Formula & Space group & System & Method & Calculated band gap [eV] \\
\hline
orthorhombic BGa$_2$N$_5$Y$_2$ & Imm2 & - & hybrid DFT (HSE06) & 1.97 \\
orthorhombic CuRuW$_2$ & Cmmm & at the lattice parameters of W$_2$RuPt & HISS & 0.00 \\
cubic AuCdCuZn & F$\bar{4}$3m & - & WC & 0.00 \\
BeAuVO4 & I-4 & on the lattice of BeAgVO4 & LDA+U & 0.97 \\